Simulation summary

zinc-blende ZnS in F4̄3m, #216, Co in an interstitial position / DD-RSH-CAM / d_min(Co–S), q = +2: 2.33 Å / d_min(Co–Zn), q = +1: 2.53 Å
single Co adatom on a freestanding 1T-HfS₂ monolayer / DFT-HSE06 (remark: a carrier spreads over the cell; such sites, shapes and spins missed their lab check) / shortest Co–S bond length, charge state 0: 2.25 Å / Co height above the top atomic layer in charge state 0: 0.63 Å / Bader charge of the Co atom in charge state 0: 0.60 e